Computed values

A neutral Mn vacancy in MgMnGe in P4/nmm (Mn-rich) was studied in r2SCAN, where its defect formation energy equals 1.37 eV.
A neutral tantalum vacancy (VTa) in LaO9Ta3 in P2_1/m (site 4f at 0.48 0.01 0.7, Ta-rich) was studied in r2SCAN, where its defect formation energy equals 14.85 eV.
A neutral calcium vacancy (VCa) in As2CaMg2 in P-3m1 (Ca-rich) was studied in r2SCAN, where its defect formation energy equals 4.96 eV.
Within r2SCAN+rVV10, a neutral sulfur vacancy (VS) in BiInS in C2/m (S-rich) is found to have a defect formation energy of 2.57 eV.
Within r2SCAN+U, a neutral iron vacancy (VFe) in Ba2FeO6W in R-3m (Fe-rich) is found to have a defect formation energy of 0.56 eV.
A neutral oxygen vacancy (VO) in gamma-O6Sr3W (site 4a at 0.34 0.24 0.17, O-rich) was studied in r2SCAN, where its defect formation energy equals 5.57 eV.
A neutral yttrium vacancy (VY) in M-O4TaY in C2/c (Y-rich) was studied in r2SCAN, where its defect formation energy equals 15.24 eV.
A neutral oxygen vacancy (VO) in wolframite-type MoNiO4 (site 4g at 0.28 0.39 0.43, O-rich) was studied in r2SCAN+U, where its defect formation energy equals 4.00 eV.
Within r2SCAN, a neutral Zr vacancy in Hf3ZrO8 in P-1 (Zr-rich) is found to have a defect formation energy of 15.27 eV.
Within r2SCAN, a neutral Al vacancy in Rh2MnAl in Fm-3m (Al-rich) is found to have a defect formation energy of 4.42 eV.
Within r2SCAN, a neutral antimony vacancy (VSb) in RhSb in Pnma (Sb-rich) is found to have a defect formation energy of 2.08 eV.
A neutral iridium vacancy (VIr) in Ir3Si4 in Pnma (site 4c at 0.18 0.25 0.0, Ir-rich) was studied in r2SCAN, where its defect formation energy equals 3.16 eV.